First-principles data

At the r²SCAN level, KAgF4 [I4/mcm] shows an energy required to liberate one F2 molecule of 2.67 eV per molecule and a first-stage gravimetric F2 release capacity of 8.5 %.
According to r²SCAN, AgTiF6 [P-1] has an energy required to liberate one F2 molecule of 2.76 eV per molecule and a first-stage gravimetric F2 release capacity of 7.0 %.
At the r²SCAN level, BaSrPdF6 [Aea2] shows an energy required to liberate one F2 molecule of 4.34 eV per molecule and a first-stage gravimetric F2 release capacity of 4.3 %.
At the r²SCAN level, RbCuF4 [I4/mcm] shows an energy required to liberate one F2 molecule of 1.06 eV per molecule and a first-stage gravimetric F2 release capacity of 2.5 %.
According to r²SCAN+U, MnF4 [Cmce] has an energy required to liberate one F2 molecule of 2.15 eV per molecule and a first-stage gravimetric F2 release capacity of 14.5 %.
According to r²SCAN, PbSnF8 [C2/m] has an energy required to liberate one F2 molecule of 1.67 eV per molecule and a first-stage gravimetric F2 release capacity of 4.0 %.
According to r²SCAN, PdSnF8 [C2] has an energy required to liberate one F2 molecule of 1.76 eV per molecule and a first-stage gravimetric F2 release capacity of 5.0 %.
According to r²SCAN, Li2RhF6 [P42/mnm] has an energy required to liberate one F2 molecule of 3.45 eV per molecule and a first-stage gravimetric F2 release capacity of 8.2 %.
At the r²SCAN level, SrCuF4 [I4/mcm] (species: F2) shows an energy required to liberate one F2 molecule of 5.61 eV per molecule and a first-stage gravimetric F2 release capacity of 16.7 %.